mercury(I) oxide [P21/c]
functional: r2SCAN+rVV10
crystal density: 12.18 g/cm³
formation energy ΔE_cp relative to the most competing phases: 23 meV per atom
cohesive energy: 1.72 eV per atom